Calculated properties

a-Al₂O₃ with an In₃Zr overlayer / r²SCAN (remark: a learned potential made the glass; this method failed a lab check: effective work function on HfO₂) / effective work function 3.971 eV
I4/mmm Ba₂ZrO₄ (110)/C2/c Nb₂O₅ (100) / r2SCAN+rVV10 with HSE06 band edges / valence offset (film less substrate) 0.51 eV / conduction offset (film less substrate) 1.02 eV
ScPd on ZnS(001) / r²SCAN / interface energy -1.00 J/m²
Ca₅Ge₃ on top of c-BN (110) / r2SCAN with HSE06 band edges (remark: this method failed its lab check) / electron barrier 1.93 eV / hole barrier 3.85 eV
Pm3̄m Pd₃Sn (110)/I4₁/amd HfSiO₄ (101) / r2SCAN+rVV10 (remark: this method failed a lab check: work of separation) / work of separation 1.37 J/m²
Pm3̄m ErMg (110)/P3₁21 Te (101̄0) / r2SCAN+rVV10 (remark: this method failed a lab check: work of separation) / work of separation 2.42 J/m²
Fm3̄m NdS (100)/Pnma GeSe (001) / r2SCAN+rVV10 (remark: this method failed a lab check: work of separation) / work of separation 0.71 J/m²
Pnma Sb₂S₃ (100)/Pnma SrH₂ (100) / r2SCAN+rVV10 with HSE06 band edges / valence offset (film less substrate) 0.64 eV / conduction offset (film less substrate) -1.78 eV
P4/nmm LaCuOSe (102)/F4̄3m AlAs (110) / r2SCAN+rVV10 / work of separation 1.10 J/m² / shortest distance across 1.81 Å / interface dipole -1.22 eV
P6/mmm YCu₅ (101̄0)/Pnna BiTaO₄ (100) / r2SCAN+rVV10 (remark: this method failed a lab check: work of separation) / work of separation 2.60 J/m²
a-ZrO₂ with a CdNb overlayer / r²SCAN (remark: a learned potential made the glass; this method failed a lab check: effective work function on HfO₂) / effective work function 3.866 eV
a-Al₂O₃ with a largely disordered Mg₃Nb overlayer, with 4.5 O/nm² at the interface / r²SCAN (remark: a learned potential made the glass; this method failed its lab check) / effective work function 3.383 eV